| compound | system | functional | remark | average length of the stretching bonds [angstrom] | longitudinal interatomic force constant (Cartesian IFC) of the bond [eV/Å²] | fraction of the band's vibrational character from the assigned motion [%] |
|---|---|---|---|---|---|---|
| amorphous SiO2 with 4.1 OH per nm² | band of the Si-O stretch of OH bonded to Si (mixed with the motion of the slab's own bonds; the lower in wavenumber of 2 such; 4 modes per cell) at the reacting site before the step O-H* + SiMe3(NEt2) → O-SiMe2(NEt2)* + CH4, 1.5 nm² cell | r2SCAN+rVV10 | one small patch, and a learned potential made the glass | 1.621 | 27.8 | 73 |